We ran DFT (PBE) on CrB-type scandium monosilicide (space group Cmcm) and found that its density of states within about 0.2 eV of the Fermi level is 0.518 states/eV per atom and its mean Fermi velocity is 4.301 10⁵ m/s.
When the (100) PtNiAl2 surface (space group Pmn2_1) (8.3 Å film) is calculated with SCAN, the density of states within about 0.2 eV of the Fermi level is 0.432 states/eV per atom.
When TaW2N3 (space group P-6m2) is calculated with r2SCAN+SOC, the density of states within about 0.2 eV of the Fermi level is 0.445 states/eV per atom.
When the (10-10) iron palladium surface (space group P6_3/mmc) (4.6 Å film) is calculated with DFT (PBE), the density of states within about 0.2 eV of the Fermi level is 0.626 states/eV per atom, the spin polarisation near the Fermi level is -51.66 % and the largest spin moment on one atom is 3.169 μB.
When a (111) thin film of Zr3Cd (about 8 Å thick, with Tl for the outermost Cd) is calculated with DFT (PBEsol), the density of states within about 0.2 eV of the Fermi level is 1.739 states/eV per atom.
We ran DFT (PBEsol) on the (001) MgFe2O3 surface (space group I4/mmm) (6.4 Å film) and found that its density of states within about 0.2 eV of the Fermi level is 0.810 states/eV per atom, its spin polarisation near the Fermi level is -85.27 % and its largest spin moment on one atom is 3.306 μB.
When the (110) PtGa4 surface (space group Ccce) (10.1 Å film) is calculated with rev-vdW-DF2, the density of states within about 0.2 eV of the Fermi level is 0.352 states/eV per atom.
When a (001) film of NaTl (about 8 Å thick, with Mg for the outermost Na) is calculated with DFT (PBEsol), the density of states within about 0.2 eV of the Fermi level is 0.690 states/eV per atom.
When NaY2ScS4 (space group C2/m) is calculated with vdW-DF-cx, the density of states within about 0.2 eV of the Fermi level is 0.347 states/eV per atom.
When the (100) hafnium disilicide surface (space group Fddd) (3.8 Å film) is calculated with DFT (PBEsol), the density of states within about 0.2 eV of the Fermi level is 0.525 states/eV per atom.
We ran optB88-vdW on ordered W0.5Mo0.5Si2 (space group Cmmm) and found that its density of states within about 0.2 eV of the Fermi level is 0.079 states/eV per atom.
We ran r2SCAN+SOC on the (10-10) Zr3C2N surface (space group P6_322) (14.6 Å film) and found that its density of states within about 0.2 eV of the Fermi level is 0.356 states/eV per atom.